Simulation summary

Q: What does a mean-field microkinetic model on optB88-vdW//rev-vdW-DF2 (worse than guessing on published processes) give for thermal ALD of ruthenium on Ru(10-15) with bis(ethylcyclopentadienyl)ruthenium as the precursor and HCOOH as the co-reactant (doses: 10 Pa for 2 s then 100 Pa for 10 s, with 5 s purges) (remark: this model missed its lab check; every site acts as a step edge in the model; the precursor already loosens a ligand as it lands; the model has no sink for the precursor's carbon, so any that stays limits growth; no sign that the precursor is stable)?
A: The atomic layer deposition window, upper temperature (scanned 50–400 °C) is 400 °C.

Task: estimate the r²SCAN+rVV10 result for the reaction SiMe2(tBu)(NMe2) → C8H20NSi* + H* (by C-H scission, on the surface's metal atoms; SiMe2(tBu)(NMe2) = (tert-butyl)(dimethylamino)dimethylsilane) on clean (100)-oriented TiN surface (supercell area of 1.16 nm²).
Answer: dTS(C–H) of the bond cleaved in the reaction 1.71 Å and lower bound on the magnitude of the imaginary vibrational frequency at the transition state 968 cm-1

Q: What does HSE06 on r²SCAN geometries give for an O atom (bonded to 4 In; 2.93 Å from the defect) at an O vacancy holding one H (charge -1; as H on metal; the missing O was bonded to 3 In; nearest metals In at 1.8 Å, In at 1.9 Å, In at 2.2 Å, In at 3.5 Å and In at 3.5 Å) in glassy In2O3 (remark: such values missed their lab check; a learned potential made the glass; it may ionize in a larger cell; metals trap two of the electrons, and in HSE06 such forms are almost never as stable as charge +1)?
A: The C_Q (e²qQ/h) of ¹⁷O is -1.06 MHz.

Task: estimate the ωB97M-V/SMD//B3LYP-D4 result for H3PO4-mediated Si–N bond cleavage in the Si(NH2)3-NHSi(NH2)3 cluster model of SiN_x in water (extra explicit waters: 3, etchant: 1 M, mechanism: associative) (remark: this method missed its lab check).
Answer: ΔG(separated reactants → reactant complex) at 25 °C -21.0 kJ/mol, activation free energy from the separated reactants to the first transition state (Si–O bond formation) at 25 °C -2.0 kJ/mol, relative Gibbs energy of intermediate 1 (adduct, 25 °C, separated reactants = 0) -63.3 kJ/mol, free energy of the hydrogen-transfer transition state TS2 with respect to the isolated reactants at 25 °C -26.6 kJ/mol, free energy of intermediate 2 (an adduct) with respect to the isolated reactants at 25 °C -52.4 kJ/mol and Gibbs free energy change from the isolated reactants to transition state 3 (silicon–nitrogen bond scission) at 25 °C -43.1 kJ/mol

Q: What does LDA on r²SCAN+rVV10 geometries give for a free-standing (001) film of 6 cation layers cut from brookite (Pbca) TiO2 (indexed on a 9.2 × 5.4 × 5.1 Å cell, with 5 H2O taken up on each face per 50 Å² cell) (remark: not checked against measurements; these methods wrongly put other TiO2 phases below rutile)?
A: The excess energy over bulk rutile (space group P42/mnm) and isolated H2O at 0 K is -271.2 meV per cation and the bulk transformation energy from rutile (P42/mnm) to the polymorph from which the slab was cut is -31.7 meV per cation.

Q: What does hybrid DFT (HSE06) give for tetragonal (P42/nmc) ZrO2 with Ba on 3.12% of the cation sites and Ta on 6.25% of the cation sites (stress-free, one quasi-random Zr29Ta2BaO64 cell) (remark: not checked against measurements; the tetragonal cell is distorted, and is tetragonal only on average)?
A: The calculated band-gap energy (counting any defect levels) is 5.48 eV.

Task: estimate the HSE06 on r²SCAN geometries result for an In atom (bonded to 6 O; 3.60 Å from the defect) at an O vacancy holding one H (charge +1; as H on metal; the missing O was bonded to 3 In; nearest metals In at 1.9 Å, In at 2.2 Å, In at 2.8 Å, In at 3.3 Å and In at 3.6 Å) in amorphous mixed oxide of indium, gallium and zinc in the atomic proportions 10:1:1 (remark: such values missed their lab check, which had only other elements; a learned potential made the glass).
Answer: ¹¹⁵In quadrupolar coupling constant C_Q 219 MHz

Task: estimate the HSE06 on r²SCAN+rVV10 geometries result for a free-standing (01-11) film of 6 cation layers cut from hexagonal (P-3m1) La2O3 (bare slab, Miller indices for a 3.9 × 3.9 × 6.1 Å cell) (remark: not checked against measurements).
Answer: E_surf (mean of both faces) 0.68 J/m2, energy relative to the bulk hexagonal (P-3m1) phase 192.2 meV per cation and abs(E_vac(top face) − E_vac(bottom face)) 0.00 eV

Task: estimate the B2GP-PLYP-D3(BJ)//ωB97X-D3(BJ) result for the gas-phase ion-pair formation e⁻ + Rh(acac)(C2H4) → Rh(C2H4)⁺ + acac⁻ + e⁻ (acac: acetylacetonato) (remark: not checked against measurements).
Answer: thermodynamic threshold energy at 0 K 7.93 eV

Task: estimate the harmonic transition-state theory on rev-vdW-DF2 result for the elementary step CH3N(C)CH2CNCH3* + * → CH3N(C)CH2CNCH2* + H* on Ni(111) (remark: this method missed its lab check on barriers).
Answer: base-10 logarithm of the forward reaction rate constant in s⁻¹ at 200 °C 2.1, base-10 logarithm of the forward reaction rate constant in s⁻¹ at 300 °C 3.9, base-10 logarithm of the forward reaction rate constant in s⁻¹ at 400 °C 5.3 and base-10 logarithm of the per-site reverse rate constant in s⁻¹ at 300 °C and unit coverages 6.9

Task: estimate the rev-vdW-DF2 on r²SCAN+rVV10 geometries result for the reaction Si-O + HF → Si-F + H-O of one molecule with one Si-O bond in MgSiO3 with an amorphous structure (mean value for 3 representative bonds) (remark: barely checked against measurements; a learned potential made the glass; probably about 0.2 eV too low, to judge by coupled cluster on molecules; the search is unsure in glasses with a metal; many such bonds gave no path; at some sites the attacked bond doesn't fully break; at some sites a higher saddle may lie on the way; at some sites it includes the molecule's move from another atom, where it may react more easily).
Answer: energy barrier relative to the most stable pre-reaction complex at the bond 1.33 eV

Task: estimate the RPBE ΔSCF on r²SCAN+rVV10 geometries result for an I atom (bonded to Hf, and to 3 Ir of the surface) of intact adsorbed HfI4 on 0.25 ML O(fcc)/Ir(111)-(2×2) (coverage 0.98 × 10¹⁴ cm⁻²) (remark: its lab check passed, but had no case like this; partly dissociated, with a bond stretched by over 18%; at best metastable, as a reacted form is lower; a bond of the surface opens).
Answer: BE(I 3d5/2) relative to the Fermi edge with single-line experimental calibration 619.76 eV

Q: What does r²SCAN+rVV10 give for the reaction AsH3(g) + H* → AsH2* + H2(g) (exchange with a surface group; the two bonds swap partners) at a surface Ge atom next to Ge on H-passivated Si(001)-(2×1) (surface supercell of 2.36 nm²)?
A: The As–Ge distance for the bond formed in the reaction, in the product is 2.44 Å.

Q: What does ωB97M-V/SMD//B3LYP-D4 give for the first transition state in the aqueous oxidation of the Si-Ge bond of SiH2(GeH3)-GeH3 (a cluster model of SiGe) by ClO⁻ (3 further explicit waters, etchant at 1 mol/L, multistep oxidation; at this point: Si-O forms)?
A: The Si-Ge Wiberg bond order (bond to the leaving group) is 0.96, the IAO atomic charge at the Si centre is 0.41 e, the IAO charge on the leaving Ge is 0.20 e and the WBI(Si–O, forming) is 0.17.

Task: estimate the rev-vdW-DF2//r²SCAN+rVV10 result for the reaction O-Hf(OiPr)3* + H2O → O-Hf(OH)(OiPr)2* + iPrOH (co-reactant's ligand exchange; following O-H* + Hf(OiPr)4 → O-Hf(OiPr)3* + iPrOH; the grafted Hf is bonded to one O and one OH of the surface) on OH-terminated α-cristobalite SiO2(101), 4.9 single SiOH/nm² (surface supercell of 1.63 nm²) (remark: r2SCAN+rVV10 missed its lab check on barriers; the reference surface relaxed to a lower form).
Answer: activation energy from the adsorbed state 0.41 eV, transition-state energy relative to the separated reactants -0.36 eV, activation energy of the reverse reaction starting from the adsorbed products 0.24 eV and energetic span δE, max(Ej − Ei) with state j after state i, desorption included 0.93 eV

Q: What does r²SCAN with HSE06 band edges give for an interstitial phosphorus atom (P(i)) in C-type yttrium sesquioxide (remark: a lower state may be missing)?
A: The ZPL energy for hole capture by the -1 charge state is 3.33 eV, the lattice relaxation energy for hole capture by the -1 charge state is 1.25 eV and the photoluminescence linewidth at 300 K for recombination of a valence-band hole with the defect in charge state -1 is 0.68 eV.

Q: What does DFT (PBEsol) give for the step along [011] on the Al-ended (100) surface of RuAl [Pm-3m] (unreconstructed, one layer high, from the vicinal (2 -1 1) surface with terraces 4.2 Å wide, second lowest-energy edge termination in PBEsol at midway chemical potentials, whose least coordinated atom is Al with 4 neighbours, with 1 more Al atom per period than the crystal and its terraces would have, for the Al atom with 4 neighbours within 3.09 Å)?
A: The outward displacement from the bulk position normal to the vicinal surface is -0.22 Å and the average bond length change relative to bulk is -4.6 %.

Q: What does r²SCAN+rVV10 give for atomic hydrogen on the bare IrO2(110) surface (coverage of 0.83 × 10¹⁴ cm⁻²) (remark: this method missed its lab check; the thin slab distorts)?
A: The adsorption energy (negative if bound) is -3.82 eV and the E_ads (vs. ½ H2) is -1.48 eV.

Task: estimate the HSE06 ΔSCF on r²SCAN+rVV10 geometries result for a C atom (bonded to 3 H and C; the 3rd highest in binding energy of 3 such; one of 2 alike) of gaseous di-sec-butylamine (HNsBu2) (free molecule).
Answer: EB(C 1s) (E_vac = 0, calibrated to one experimental line) 290.12 eV and C 1s binding energy shift relative to C bonded to 4 H in gas-phase CH4 -0.72 eV

Q: What does PBE0-D3(BJ)/SMD//B3LYP-D4 with no outer waters give for the aqueous conversion of [Ge(C3H4O3)(OH)2(H2O)] (trigonal bipyramidal, singlet, ligand bound by 1 alcohol O and 1 carboxyl O) to [Ge(C3H4O3)(OH)2] (tetrahedral, singlet, ligand bound by 1 alcohol O and 1 carboxyl O) (balanced by liquid water; ligand, in any protonation state: L-lactate) (remark: not checked against measurements)?
A: The standard-state Gibbs free energy change (25 °C) is 6.9 kJ/mol.

Task: estimate the r²SCAN with a full core hole result for an O atom (of a hydroxyl; neighbours In at 2.15 Å (which has 6 O), In at 2.24 Å (5 O), In at 2.36 Å (6 O); H at 1.065 Å; 1.06 Å from the defect) at interstitial H (charge +1; as a hydroxyl; nearest metals In at 2.6 Å, In at 2.6 Å, In at 2.7 Å, In at 2.8 Å and In at 2.8 Å) in amorphous In-Zn oxide (In:Zn = 1:1) (1 eV broadening, energy scale calibrated to ZnO's measured peak) (remark: not checked against measurements; a learned potential made the glass; includes a lasting rearrangement of the glass).
Answer: O K-edge XANES peak height (absolute cross section, peak 1 of 2) 0.82 Mb and oxygen K-edge photoabsorption cross section at peak 2 of 2 1.34 Mb

Q: What does HSE06 ΔSCF on r²SCAN geometries give for an O atom (neighbours In at 2.10 Å (which has 5 O), Zn at 2.12 Å (4 O), In at 2.15 Å (6 O), In at 2.18 Å (5 O); 2.73 Å from the defect) at interstitial H (charge -1; as H on metal; nearest metals Zn at 1.7 Å, Zn at 1.9 Å, In at 2.5 Å, Zn at 2.6 Å and Zn at 2.7 Å) in indium zinc oxide (amorphous, 1 In per 5 Zn) (remark: not checked against measurements; a learned potential made the glass; usually not the lowest form at this charge; without the cell's charged background, about 0.2 eV higher per unit of positive charge)?
A: The O 1s XPS binding energy shift vs. the mean over O atoms in the defect-free film is 0.41 eV.

Task: estimate the HSE06 ΔSCF on r²SCAN+rVV10 geometries result for a Cl atom (in AlCl2H5HfN3; bonded to Al; accepting 2 H bonds from N) of the adsorbed product of the step Hf-N-H* + AlCl3 → Hf-N-AlCl2* + HCl (earlier: HfCl4 binds at N-H and loses Cl as HCl, then NH3 replaces the grafted group's Cl with NH2, releasing HCl (three times)) on β-Si3N4(0001) (6.0 NH2/nm², 6.0 NH/nm²) (coverage 0.67 × 10¹⁴ cm⁻²) (remark: its lab check passed, but had no case like this; the product may have lower forms).
Answer: Cl 2p3/2 binding energy (referenced to the vacuum level of the adsorbate-free surface, calibrated to one measured line) 202.64 eV

Q: What does DFT (PBEsol) give for interstitial Cu in rutile SnO2 [P42/mnm] (in the lowest form on its migration path) (remark: not checked against measurements)?
A: The trace of the relaxation volume tensor for q = +1, EF at the VBM is 10.7 Å^3 and the V_rel (q = +1, EF = CBM) is 19.3 Å^3.